Compound & Space group & System & Functional & Substitution energy [eV] \\
\hline
La3Pd2Si2N3 & I4/mmm & Ga substituting for Si, 1 in 10 & MACE-MPA-0 (machine-learned potential) & 0.94 \\